DFT results

At the DFT (r2SCAN) level, a twin boundary on the (202̄1) plane of WC-type TaN (remark: a lower structure may exist) shows a shortest N-N contact of 2.75 Å, a d_min(N-Ta) of 2.06 Å and a shortest Ta-Ta contact of 2.88 Å.